{"formula": "monoclinic zirconia", "case": "Cu_{Zr}, charge -2, spin 1/2, about C1 symmetry, nucleus: Cu with 4 O at 1.91 to 2.10 Å, part of the defect and with the most spin", "xc": "PBEsol on HSE06 geometries", "remark": "not checked against measurements", "quadrupole coupling eQVzz/h of ⁶³Cu [MHz]": 44.9}
{"formula": "a-ZrO2/a-Al2O3 stack", "case": "Zr atom (bonded to 5 O at 1.97 to 2.26 Å and 1 H at 1.97 Å; bonded to the added H; 0.9 Å into the amorphous ZrO2 from the interface) at interstitial H (charge -1; 0.1 Å into the amorphous Al2O3 from the interface) in a stack", "xc": "r2SCAN ΔSCF on HSE06 geometries", "remark": "atoms' shifts narrowly missed their lab check; one small model of the interface", "core-level Zr 3d binding-energy shift (relative to the mean line inside the amorphous ZrO2 without the defect) [eV]": -0.38}